DFT results

CdZnGe2N4 [Pc], (010) surface, against: water
functional: r2SCAN+rVV10
remark: about 0.4 eV more on a face of like energy
semilocal ionisation energy: 5.83 eV
semilocal electron affinity: 3.87 eV

Cu10Ni5C2 [No. 156]
functional: r2SCAN
remark: the magnetic order is undecided
net magnetic moment: 0.2 μB/atom

Mg3Bi5Ba8O24 [No. 221], neutral vacant oxygen site (Va_O)
functional: r2SCAN
change of the net moment by a vacancy: 0.00 μB

GaLiO2 [No. 122]
functional: HSE06
calculated band gap: 5.1 eV
experiment: GaLiO2 (orthorhombic, Pna21): band gap 5.6 eV

YLiH4 [No. 50]
functional: HSEsol
calculated band gap: 3.1 eV

Ca4K2Si8O21 [No. 2]
functional: r2SCAN
shear modulus: 41 GPa
Young's modulus: 104 GPa

CdMgS2 [No. 33]
functional: HSE06
calculated least direct gap: 3.37 eV

NaLiSc2Te4 [P-3m1], (10-13) surface
functional: r2SCAN+rVV10
surface energy: 0.5 J/m2

(1 1 -2) HfMgY2S6 surface [No. 14]
functional: r2SCAN
ionization energy: 6.1 eV

KBa3InAs2Te2 [P2/m]
functional: r2SCAN+rVV10
density: 4.81 g/cm³
energy above competing phases: 58 meV/atom
cohesive energy: 3.75 eV/atom

Rb4HfO6 [No. 18]
functional: HSEsol
net magnetic moment: 0.0 μB/atom

Ga2Zr6Sc3Ge6Te [No. 115]
functional: r2SCAN+rVV10
density: 6.56 g/cm³
energy above competing phases: 33 meV/atom
cohesive energy: 5.46 eV/atom
states at Fermi level: 0.40 per eV per atom

Hg12Mg17 [No. 217]
functional: r2SCAN
net magnetic moment: 0.0 μB/atom

CoRb2Te3O12 [No. 166]
functional: r2SCAN+U
formation energy: -1.3 eV/atom

Cr7FeMn4N12 [No. 99], neutral vacant nitrogen site (Va_N), N-rich
functional: r2SCAN
formation energy: 0.6 eV

TiMgN2 [No. 141]
functional: vdW-DF-cx
formation energy: -1.5 eV/atom